According to ωB97M-V/SMD//B3LYP-D4, the breaking of the germanium–oxygen bond of Ge(OH)3-OSiH3, a cluster mimicking the oxide formed from SiGe, by the F⁻ ion in water (no further explicit waters, etchant at 1 mol/L, associative path) (remark: this method missed its lab check; with so few waters the separated reactants lie too high, so the etchant seems too reactive) has a reactant complex (RC) electronic energy relative to infinitely separated reactants of -69.2 kJ mol⁻¹, an electronic energy ΔE of the first TS (formation of the germanium-fluorine bond) with the isolated reactants as zero of -66.3 kJ mol⁻¹, an adduct-intermediate electronic energy measured from the reactants at infinite separation of -115.3 kJ mol⁻¹, a TS2 electronic energy (Ge-O bond breaks, vs. free reactants) of -38.5 kJ mol⁻¹ and an electronic energy of the post-reactive complex measured from the reactants at infinite separation of -50.1 kJ mol⁻¹.
At the PBEsol on rescaled r2SCAN geometries level, a free-standing wire, 0.78 nm across and running along [110], of cubic TaN (space group Fm-3m) (Ta7N7 per period, 14 atoms in total) shows a largest local magnetic moment on any atom of 0.34 Bohr magnetons, an algebraically smallest magnetic moment on any atom (largest moment defined as positive) of -0.01 Bohr magnetons and a summed site magnetic moments Σm_i per 14-atom cell of 0.53 Bohr magnetons.
At the DD-RSH-CAM level, H_As in cubic Al8SbAs7 (space group F-43m) (ordered alloy, 24g, Al×4 at 2.47 Å on average) shows a transition level ε(2+/0) measured from the VBM of 0.66 eV and a transition level ε(2+/0) measured down from the CBM of 1.12 eV.
At the HSE06-D3(BJ)//r2SCAN+rVV10 level, the etch step (*As)2(*AsBr)GaBr → the surface without it + GaBr(g) (GaBr leaving; once the site has reacted with 1 Br2) on bare GaAs(110) (1.35 nm² cell) (remark: not checked against measurements; a spin crossing wasn't calculated; it's only for a move to another site; the saddle may be that of another motion) shows a max(E_later − E_earlier) over all pairs of states on the reaction pathway, desorption included of 2.94 eV.
At the r2SCAN+rVV10 level, the reaction As-As + HCl → As-Cl + H-As of one molecule with one As-As bond in amorphous As2Se3 (at one 2.55 Å bond picked for a low transition state, with the attacked As bonded to 2 Se and 1 As, and the leaving As to 1 Se and 2 As at angles of 85° and 101° to the bond) (remark: this method missed its lab check on reaction energies; a learned potential made the glass) shows an E(product) − E(empty glass) − E(free molecule) of 0.03 eV.
According to TASK on r2SCAN geometries, C-doped InN (P63mc, 2.78% of In sites substituted, 8.9×10²⁰ cm⁻³) (periodic charge-neutral dopants, lattice of the undoped crystal from r2SCAN, site point group m, no spin-orbit coupling) (remark: not checked against measurements) has a rigid-band Fermi level above the CBM of the pristine host at the same electron density of 1.530 eV and a density of states at EF with the host bands unperturbed and EF shifted to give the same electron concentration of 1.5e+21 per eV per cm³.
According to DFT (r2SCAN), an O atom (bonded to 1 Ga and 2 Zn; 3.32 Å from the defect) at an O vacancy (charge +2; the missing O was bonded to 3 Ga; nearest metals Ga at 2.1 Å, Ga at 2.1 Å, Ga at 2.6 Å, Ga at 2.8 Å and Zn at 2.9 Å) in amorphous oxide of Ga and Zn in the atomic ratio 2:1 (remark: not checked against measurements; a learned potential made the glass; without the cell's charged background, about 0.2 eV higher per unit of positive charge; with the core hole its sign may differ) has an O 1s binding energy shift in the initial-state approximation, relative to the O mean in the pristine film of -0.56 eV and a ΔEB(O 1s, initial state) with respect to the same site in the defect-free cell of 0.04 eV.
At the PBEsol ΔSCF on r2SCAN+rVV10 geometries level, a Co atom (in a molecule with no bond to the surface; bonded to 5 C and Co; one of 2 alike) of intact adsorbed dicobalt hexacarbonyl tert-butylacetylene on α-Al2O3 (0001) (hydroxylated, bridging OH: 15.3 nm⁻²) (θ = 0.73 nm⁻²) (remark: its lab check passed, but had no case like this; its calibration, in a metal, may not carry over; less sure for a transition metal in a compound) shows a Co 2p3/2 binding energy (referenced to the vacuum level of the adsorbate-free surface, calibrated to one measured line) of 785.92 eV.